Relaxed structures from a DFT study of H on N's site at the threading mixed (a+c) dislocation in AlN (P63mc)

They can include metastable forms and reference structures, such as a clean host or a free molecule. Learned potentials proposed many of the starting structures, and made any amorphous part.

The defect in the dipole's cell (Al336HN335), relaxed in r2SCAN:
672
Lattice="18.421 -18.8895 1.8583 18.7425 18.8895 -2.6399 0 0 9.9566" pbc="T T T"
N 16.706 11.747 -1.47
N 22.888 11.655 -1.541
Al 27.481 7.228 -1.404
N 19.825 11.703 -1.416
Al 25.93 9.851 -1.266
N 21.574 14.377 -1.268
Al 13.481 9.959 -1.178
N 18.521 14.429 -1.222
N 15.47 14.484 -1.191
Al 24.429 7.204 -1.078
Al 26.069 4.568 -1.043
Al 15.101 7.214 -1.009
Al 22.867 9.871 -0.997
Al 24.455 12.519 -1.015
N 20.411 17.104 -0.95
Al 18.251 7.221 -0.888
Al 21.359 7.203 -0.911
Al 16.646 9.929 -0.947
Al 19.776 9.9 -0.888
Al 15.151 12.652 -0.917
N 17.341 17.185 -0.914
Al 27.908 1.999 -0.771
Al 16.829 4.521 -0.803
Al 19.953 4.521 -0.773
Al 23.034 4.517 -0.843
Al 18.295 12.61 -0.782
Al 21.402 12.571 -0.814
Al 31.415 1.207 -0.652
Al 24.849 1.842 -0.678
Al 34.516 1.022 -0.604
Al 18.677 1.822 -0.584
Al 21.766 1.818 -0.608
Al 20.101 15.29 -0.552
Al 29.6 -0.551 -0.507
Al 17.062 15.357 -0.526
Al 26.655 -0.82 -0.402
N 31.862 4.669 -0.292
Al 18.938 18.027 -0.24
Al 9.441 0.452 -0.071
Al 33.406 3.707 -0.073
Al 28.595 -3.491 0.026
N 7.092 4.41 -0.017
Al 6.555 0.777 0.06
Al 3.502 0.87 0.076
Al 13.173 -3.684 0.235
N 28.99 4.625 0.34
N 8.827 7.091 0.289
Al 30.309 -6.117 0.44
Al 5.429 3.536 0.392
N 10.392 9.903 0.424
N 10.371 4.267 0.472
N 27.434 7.242 0.475
N 8.716 -4.672 0.635
Al 8.619 3.431 0.6
N 11.959 7.114 0.637
N 25.89 9.877 0.618
Al 11.76 -6.377 0.711
Al 7.188 6.202 0.693
N 13.506 9.949 0.741
N 7.166 -7.281 0.795
Al 30.559 3.844 0.754
N 26.053 4.551 0.838
N 24.409 7.207 0.809
Al 29.013 6.389 0.891
N 15.119 7.2 0.905
N 22.843 9.888 0.896
N 24.405 12.559 0.873
Al 10.248 -9.026 0.981
Al 10.269 -3.88 1.001
N 13.675 4.413 0.957
Al 10.358 6.121 1.03
N 18.262 7.214 1.017
N 21.359 7.202 0.986
Al 27.464 9 1.044
N 16.656 9.931 0.965
N 19.77 9.909 1.013
N 15.147 12.652 0.985
N 32.741 -1.416 1.074
N 27.945 1.94 1.116
N 16.85 4.5 1.105
N 19.971 4.508 1.129
N 23.043 4.504 1.05
N 18.274 12.629 1.125
N 21.365 12.599 1.083
Al 8.738 -6.42 1.206
N 5.824 -4.579 1.172
Al 32.54 -3.244 1.168
N 31.415 1.422 1.243
N 24.875 1.816 1.223
Al 11.929 8.971 1.17
N 34.529 1.095 1.306
N 12.5 1.611 1.326
N 15.604 1.764 1.31
N 18.7 1.803 1.319
N 21.79 1.8 1.294
Al 25.977 6.339 1.312
Al 13.505 11.784 1.323
N 20.025 15.326 1.35
N 29.582 -0.544 1.369
Al 27.621 3.731 1.389
Al 13.551 6.261 1.407
Al 15.064 9.031 1.45
Al 24.4 8.981 1.374
N 16.941 15.382 1.361
N 7.797 -1.973 1.503
N 20.519 -0.908 1.525
N 23.603 -0.904 1.506
N 26.675 -0.851 1.493
Al 12.159 3.44 1.535
Al 22.921 6.304 1.545
Al 22.902 11.651 1.547
N 4.736 -1.837 1.616
N 11.318 -1.334 1.633
N 14.349 -0.995 1.633
N 17.434 -0.917 1.564
Al 24.613 3.626 1.641
Al 16.706 6.321 1.593
Al 19.831 6.315 1.634
Al 18.21 9.019 1.585
Al 21.322 8.992 1.557
Al 16.679 11.726 1.615
N 22.322 -14.388 1.716
N 19.207 -14.333 1.739
Al 7.384 -3.753 1.733
N 19.233 -3.614 1.748
N 22.329 -3.619 1.72
Al 34.35 -0.713 1.702
Al 15.318 3.585 1.712
Al 21.545 3.611 1.75
Al 19.817 11.692 1.66
Al 15.297 14.439 1.682
N 18.875 18.063 1.658
N 25.459 -3.597 1.774
Al 31.335 -0.46 1.818
N 9.414 0.483 1.792
Al 18.446 3.617 1.772
N 33.379 3.803 1.8
Al 21.545 14.356 1.819
N 16.146 -14.269 1.902
N 20.925 -11.686 1.873
N 24.071 -11.741 1.924
N 22.537 -9.023 1.925
N 20.925 -6.318 1.866
N 24.047 -6.325 1.893
N 16.166 -3.634 1.862
N 28.674 -3.496 1.947
N 6.564 0.817 1.95
Al 23.372 0.914 1.931
Al 26.478 0.984 1.872
Al 29.574 1.38 1.931
Al 18.455 14.395 1.867
Al 18.852 -17.965 1.971
N 17.826 -11.645 1.979
N 19.419 -8.992 1.957
N 25.679 -9.036 2.034
N 17.831 -6.308 1.959
N 27.193 -6.272 2.044
Al 4.402 -3.645 1.992
Al 14.126 0.835 2.007
N 3.52 0.899 1.974
Al 17.195 0.9 1.986
Al 20.279 0.907 1.969
N 16.332 -8.981 2.134
N 13.146 -3.76 2.102
Al 33.039 2.026 2.066
Al 20.376 17.077 2.127
Al 20.731 -15.293 2.225
N 14.769 -6.343 2.186
Al 19.012 -1.802 2.202
Al 22.096 -1.801 2.172
Al 25.191 -1.768 2.176
Al 28.305 -1.646 2.17
Al 11.173 0.521 2.176
Al 17.316 17.132 2.17
Al 17.665 -15.245 2.314
N 14.758 -11.61 2.256
Al 15.943 -1.824 2.28
Al 9.487 -1.489 2.336
Al 6.349 -1.019 2.286
N 5.451 3.571 2.299
Al 22.466 -12.619 2.424
N 30.385 -6.128 2.386
Al 17.731 -4.506 2.449
Al 20.801 -4.508 2.367
Al 23.916 -4.503 2.377
Al 12.897 -1.97 2.395
Al 3.258 -0.922 2.352
Al 19.368 -12.577 2.458
Al 20.972 -9.903 2.508
Al 24.092 -9.936 2.543
N 13.258 -8.976 2.453
Al 19.393 -7.2 2.52
Al 22.491 -7.215 2.48
Al 27.094 -4.429 2.489
N 8.636 3.437 2.492
N 30.411 3.718 2.528
Al 17.89 -9.879 2.621
Al 25.627 -7.204 2.567
N 11.707 -6.346 2.59
N 7.213 6.219 2.602
Al 16.31 -12.534 2.653
N 11.718 -11.603 2.674
Al 27.232 -9.956 2.725
Al 16.335 -7.203 2.693
Al 14.712 -4.553 2.653
Al 8.195 1.593 2.652
Al 5.116 1.742 2.664
Al 2.04 1.808 2.678
Al 28.778 -7.128 2.789
N 10.14 -3.663 2.772
Al 31.952 4.621 2.829
N 28.948 6.363 2.773
Al 14.83 -9.856 2.885
N 10.197 -9.001 2.861
Al 30.393 -4.295 2.941
N 27.414 8.979 2.928
Al 13.287 -12.49 3.047
Al 13.288 -7.211 3.013
N 32.195 -3.414 3.005
Al 7.095 4.371 3.046
N 10.412 6.122 2.952
N 8.681 -6.366 3.085
Al 11.699 -4.557 3.105
N 11.962 8.958 3.088
N 25.922 6.306 3.199
N 13.524 11.791 3.241
Al 11.78 -9.859 3.271
N 27.518 3.657 3.258
N 13.579 6.245 3.318
Al 8.796 7.077 3.348
N 24.361 8.965 3.264
N 12.139 3.45 3.427
Al 29.075 4.621 3.449
N 22.88 6.28 3.44
N 15.082 9.029 3.362
N 22.883 11.658 3.438
Al 10.255 -7.253 3.454
N 24.547 3.585 3.533
N 16.702 6.308 3.499
N 19.805 6.3 3.535
N 18.203 9.025 3.49
N 21.301 8.987 3.454
Al 10.354 9.887 3.479
N 16.68 11.766 3.53
N 7.28 -3.667 3.599
N 34.274 -0.726 3.582
N 15.297 3.564 3.619
N 21.497 3.58 3.649
Al 10.412 4.293 3.556
Al 27.476 7.234 3.574
N 19.815 11.708 3.561
N 15.227 14.509 3.595
N 31.314 -0.523 3.68
N 18.412 3.591 3.676
Al 11.94 7.125 3.698
Al 25.927 9.853 3.712
N 21.548 14.38 3.713
Al 8.832 -4.63 3.754
N 23.323 0.876 3.833
N 26.43 0.94 3.776
N 29.54 1.309 3.825
Al 13.483 9.952 3.809
N 18.444 14.43 3.765
N 18.868 -17.932 3.874
Al 7.212 -7.263 3.892
N 4.325 -3.599 3.884
N 14.099 0.8 3.902
N 17.159 0.866 3.886
N 20.236 0.873 3.87
N 33.023 2.056 3.948
Al 26.064 4.571 3.937
Al 24.426 7.206 3.9
Al 32.685 -1.61 4.015
Al 13.651 4.457 4.017
Al 15.102 7.214 3.97
Al 16.635 9.938 4.041
Al 22.864 9.873 3.982
Al 24.452 12.52 3.964
N 20.388 17.103 4.026
N 20.747 -15.264 4.127
N 18.97 -1.835 4.101
N 22.056 -1.835 4.073
N 25.153 -1.806 4.078
N 28.254 -1.703 4.071
N 11.154 0.551 4.051
Al 23.031 4.518 4.135
Al 18.248 7.225 4.092
Al 21.358 7.205 4.068
Al 19.773 9.903 4.091
Al 15.106 12.691 4.064
N 17.301 17.155 4.06
N 17.67 -15.204 4.209
N 15.901 -1.863 4.176
N 9.428 -1.383 4.238
N 6.288 -0.964 4.189
Al 27.892 2.018 4.218
Al 16.829 4.522 4.175
Al 19.951 4.523 4.206
Al 18.285 12.611 4.206
Al 21.395 12.573 4.167
N 22.477 -12.596 4.326
Al 5.832 -4.601 4.271
N 17.687 -4.534 4.343
N 20.768 -4.531 4.266
N 23.89 -4.527 4.282
N 12.877 -2.025 4.274
N 3.196 -0.875 4.252
Al 24.845 1.843 4.3
N 19.366 -12.555 4.354
N 20.964 -9.896 4.408
N 24.098 -9.932 4.449
N 19.366 -7.209 4.416
N 22.477 -7.224 4.384
N 27.064 -4.465 4.401
Al 34.506 1.011 4.382
Al 31.411 1.237 4.368
Al 12.501 1.678 4.396
Al 15.587 1.796 4.384
Al 18.677 1.822 4.395
Al 21.764 1.819 4.371
Al 16.91 15.339 4.415
Al 20.06 15.29 4.425
N 16.293 -12.505 4.539
N 17.868 -9.87 4.513
N 25.627 -7.221 4.48
N 14.65 -4.588 4.537
Al 29.579 -0.511 4.476
N 8.143 1.657 4.543
Al 17.394 -17.007 4.607
N 27.252 -9.971 4.64
N 16.291 -7.215 4.581
Al 7.742 -2.046 4.602
Al 17.417 -0.893 4.642
Al 20.497 -0.889 4.602
Al 23.578 -0.882 4.584
Al 26.651 -0.814 4.573
N 1.991 1.849 4.576
N 5.072 1.789 4.563
N 28.786 -7.166 4.705
Al 4.7 -1.869 4.694
Al 11.289 -1.214 4.729
Al 14.335 -0.952 4.709
N 31.874 4.688 4.694
Al 18.905 18.015 4.738
Al 19.247 -14.362 4.823
Al 22.343 -14.417 4.79
N 14.792 -9.858 4.77
N 30.308 -4.318 4.838
Al 19.219 -3.596 4.826
Al 22.305 -3.602 4.793
Al 25.42 -3.574 4.832
N 13.242 -12.494 4.926
N 13.231 -7.237 4.897
Al 20.917 -6.306 4.944
Al 16.165 -3.607 4.947
Al 9.441 0.452 4.908
Al 33.409 3.71 4.909
Al 16.208 -14.299 4.996
Al 24.065 -11.754 4.993
Al 20.94 -11.698 4.952
Al 19.431 -8.989 5.039
Al 22.53 -9.021 4.999
Al 17.838 -6.295 5.042
Al 24.025 -6.313 4.965
N 11.614 -4.636 4.973
Al 28.572 -3.471 4.996
Al 6.554 0.777 5.039
N 7.091 4.407 4.961
Al 17.864 -11.655 5.066
Al 25.656 -9.039 5.1
Al 27.155 -6.265 5.112
Al 3.5 0.869 5.055
N 11.731 -9.878 5.153
Al 16.361 -8.976 5.222
Al 13.172 -3.684 5.213
Al 14.816 -11.625 5.348
N 10.196 -7.282 5.333
Al 14.791 -6.321 5.28
N 28.958 4.651 5.31
N 8.822 7.082 5.264
Al 30.3 -6.203 5.423
Al 5.427 3.535 5.37
N 10.373 9.873 5.394
Al 13.302 -8.985 5.547
N 10.372 4.266 5.45
N 27.426 7.251 5.454
N 8.712 -4.671 5.615
Al 8.618 3.43 5.577
N 11.96 7.116 5.616
N 25.888 9.879 5.597
Al 11.759 -6.375 5.689
Al 31.965 -3.543 5.723
Al 30.535 3.918 5.71
Al 7.185 6.197 5.672
N 13.508 9.97 5.727
Al 11.776 -11.625 5.773
N 7.163 -7.279 5.773
N 26.052 4.548 5.82
N 24.407 7.207 5.787
N 32.597 -1.714 5.943
N 13.675 4.415 5.935
Al 29.003 6.406 5.874
N 15.118 7.208 5.884
N 22.841 9.888 5.874
N 16.64 9.967 5.947
N 24.404 12.559 5.852
Al 10.246 -9.023 5.959
Al 10.266 -3.879 5.98
N 23.041 4.505 6.028
Al 10.358 6.12 6.008
N 18.257 7.225 5.996
N 21.357 7.204 5.964
Al 27.461 9.006 6.024
N 19.767 9.914 5.99
N 15.104 12.812 5.989
N 27.949 1.935 6.103
N 16.85 4.503 6.083
N 19.969 4.511 6.107
Al 11.928 8.974 6.149
N 18.276 12.639 6.106
N 21.365 12.599 6.063
Al 8.735 -6.419 6.185
N 5.815 -4.578 6.152
N 24.873 1.815 6.201
N 29.557 -0.584 6.349
N 34.499 1.023 6.272
N 31.448 1.303 6.262
N 12.5 1.612 6.304
N 15.604 1.766 6.288
N 18.699 1.804 6.297
N 21.788 1.802 6.272
Al 25.974 6.339 6.29
Al 13.486 11.829 6.311
N 20.039 15.33 6.322
N 16.973 15.401 6.322
Al 27.621 3.729 6.379
Al 13.552 6.264 6.386
Al 15.061 9.044 6.431
Al 24.399 8.982 6.353
N 17.341 -16.978 6.502
N 7.793 -1.972 6.481
N 17.433 -0.917 6.542
N 20.515 -0.907 6.503
N 23.594 -0.903 6.483
N 26.655 -0.852 6.468
Al 12.159 3.441 6.513
Al 22.919 6.304 6.524
Al 21.319 8.993 6.536
Al 22.901 11.651 6.526
N 4.726 -1.837 6.594
N 11.317 -1.333 6.611
N 14.348 -0.995 6.611
Al 34.25 -0.821 6.633
Al 24.611 3.626 6.619
Al 16.705 6.325 6.571
Al 19.827 6.319 6.611
Al 18.2 9.035 6.561
Al 19.814 11.694 6.642
Al 16.651 11.79 6.582
N 18.889 18.07 6.634
N 22.32 -14.39 6.694
N 19.206 -14.334 6.718
Al 7.378 -3.752 6.712
N 19.229 -3.613 6.726
N 22.318 -3.619 6.696
N 25.423 -3.6 6.74
Al 15.318 3.587 6.69
Al 18.445 3.618 6.75
Al 21.543 3.612 6.728
N 20.922 -6.318 6.845
N 16.165 -3.633 6.84
Al 31.318 -0.599 6.79
N 9.413 0.483 6.77
N 33.385 3.769 6.777
Al 18.469 14.408 6.827
Al 21.551 14.357 6.793
N 16.148 -14.266 6.881
N 20.924 -11.688 6.852
N 24.069 -11.744 6.902
N 19.418 -8.992 6.935
N 22.534 -9.025 6.903
N 17.831 -6.308 6.937
N 24.038 -6.328 6.871
N 28.538 -3.513 6.89
N 6.561 0.816 6.928
Al 20.278 0.907 6.947
Al 23.37 0.915 6.91
Al 26.476 0.983 6.853
Al 29.597 1.346 6.899
Al 15.292 14.697 6.866
Al 18.848 -17.97 6.953
N 17.828 -11.644 6.958
N 25.673 -9.045 7.011
N 27.171 -6.287 7.025
Al 4.388 -3.645 6.97
Al 14.126 0.836 6.985
N 3.514 0.897 6.952
Al 17.194 0.9 6.964
Al 33.041 1.982 7.04
N 16.333 -8.979 7.112
N 13.147 -3.76 7.08
Al 20.383 17.078 7.102
Al 17.321 17.156 7.128
Al 20.73 -15.294 7.204
N 14.763 -11.604 7.233
N 14.769 -6.342 7.164
Al 19.009 -1.801 7.181
Al 22.089 -1.801 7.15
Al 25.175 -1.77 7.154
Al 28.262 -1.655 7.158
Al 11.173 0.522 7.155
Al 17.663 -15.247 7.294
N 30.305 -6.244 7.316
Al 20.794 -4.508 7.346
H 31.447 -3.706 7.283
Al 15.942 -1.823 7.258
Al 9.485 -1.488 7.314
Al 6.344 -1.019 7.264
Al 3.244 -0.924 7.33
N 5.449 3.57 7.277
Al 19.367 -12.578 7.437
Al 22.465 -12.621 7.403
N 13.258 -8.974 7.432
Al 17.729 -4.506 7.428
Al 23.894 -4.505 7.357
Al 12.896 -1.969 7.373
Al 20.97 -9.905 7.487
Al 24.087 -9.941 7.522
Al 19.391 -7.201 7.499
Al 22.485 -7.218 7.46
Al 25.61 -7.217 7.549
Al 27.006 -4.444 7.478
N 8.634 3.436 7.469
N 30.415 3.694 7.471
Al 16.311 -12.533 7.631
Al 17.89 -9.878 7.6
N 11.708 -6.345 7.568
Al 14.712 -4.552 7.632
Al 8.193 1.593 7.63
Al 5.112 1.741 7.642
N 7.212 6.217 7.581
N 11.717 -11.599 7.654
Al 27.221 -9.973 7.705
Al 16.335 -7.202 7.671
Al 2.031 1.803 7.654
N 10.196 -8.999 7.84
Al 28.738 -7.189 7.789
Al 30.031 -4.44 7.769
N 10.141 -3.663 7.75
Al 31.958 4.594 7.799
N 28.953 6.352 7.754
Al 14.832 -9.853 7.864
N 10.412 6.121 7.93
N 27.417 8.975 7.907
Al 13.293 -12.474 8.029
Al 13.288 -7.21 7.991
Al 7.094 4.37 8.025
N 8.681 -6.366 8.063
Al 11.7 -4.556 8.083
N 11.963 8.958 8.065
Al 11.779 -9.855 8.249
N 27.53 3.652 8.244
N 25.925 6.303 8.177
N 24.364 8.963 8.242
N 13.529 11.811 8.229
N 13.579 6.245 8.296
Al 8.796 7.076 8.328
N 15.083 9.03 8.341
Al 10.255 -7.252 8.432
N 12.139 3.45 8.405
Al 29.095 4.604 8.434
N 22.882 6.279 8.419
N 21.304 8.985 8.432
N 34.293 -0.688 8.524
N 24.55 3.584 8.511
Al 10.413 4.293 8.534
N 16.702 6.307 8.477
N 19.807 6.298 8.512
N 18.21 9.018 8.464
Al 10.358 9.89 8.467
N 7.282 -3.667 8.577
N 15.297 3.564 8.597
N 21.498 3.579 8.627
Al 8.833 -4.629 8.731
N 31.339 -0.612 8.663
N 18.413 3.591 8.654
Al 11.941 7.125 8.675
N 20.236 0.873 8.848
N 23.325 0.876 8.811
N 26.432 0.936 8.756
N 29.552 1.269 8.785
N 18.856 -17.945 8.851
Al 7.211 -7.261 8.871
N 4.33 -3.598 8.86
N 14.099 0.8 8.88
N 17.159 0.866 8.864
N 33.026 2.046 8.923
N 11.154 0.551 9.03
Al 13.651 4.456 8.995
N 20.744 -15.269 9.105
N 18.97 -1.835 9.08
N 22.055 -1.834 9.052
N 25.152 -1.808 9.057
N 28.248 -1.713 9.053
Al 32.776 -1.615 9.124
N 17.664 -15.225 9.186
Al 5.834 -4.6 9.248
N 20.766 -4.531 9.245
N 15.901 -1.863 9.154
N 9.429 -1.382 9.215
N 6.29 -0.964 9.166
N 3.201 -0.875 9.229
N 19.363 -12.561 9.332
N 22.475 -12.598 9.305
N 17.687 -4.535 9.321
N 23.884 -4.526 9.264
N 12.878 -2.025 9.252
N 20.963 -9.898 9.386
N 24.097 -9.934 9.429
N 19.365 -7.21 9.394
N 22.477 -7.225 9.363
N 27.036 -4.463 9.392
Al 12.501 1.678 9.374
Al 15.588 1.796 9.362
N 16.292 -12.515 9.517
N 17.867 -9.873 9.492
N 25.625 -7.225 9.46
N 14.65 -4.589 9.516
N 8.143 1.658 9.521
N 5.074 1.79 9.541
Al 17.37 -17.038 9.577
N 27.252 -9.975 9.622
N 16.291 -7.218 9.56
N 30.17 -4.399 9.614
Al 7.743 -2.046 9.58
Al 17.417 -0.893 9.62
Al 20.497 -0.889 9.581
Al 23.579 -0.883 9.563
N 1.995 1.85 9.553
N 14.791 -9.865 9.75
N 28.785 -7.183 9.706
Al 4.704 -1.868 9.671
Al 11.289 -1.213 9.706
Al 14.335 -0.952 9.687
Al 19.241 -14.371 9.8
Al 22.341 -14.419 9.769
Al 19.218 -3.596 9.805
Al 22.303 -3.602 9.774
Al 25.414 -3.572 9.824
N 13.245 -12.509 9.906
Al 20.938 -11.701 9.93
N 13.231 -7.239 9.875
Al 20.916 -6.306 9.923
Al 24.026 -6.313 9.944
Al 16.165 -3.608 9.926
Al 16.206 -14.313 9.972
Al 24.065 -11.754 9.972
Al 17.862 -11.66 10.044
Al 19.429 -8.991 10.017
Al 22.53 -9.022 9.978
Al 17.837 -6.296 10.021
N 11.615 -4.637 9.951
N 11.733 -9.884 10.131
Al 25.657 -9.039 10.081
Al 27.159 -6.264 10.091
Al 16.36 -8.979 10.201
Al 14.816 -11.633 10.329
N 10.198 -7.285 10.311
Al 14.791 -6.323 10.259
Al 13.302 -8.988 10.526
Al 11.78 -11.632 10.752
N 17.347 -16.973 11.474
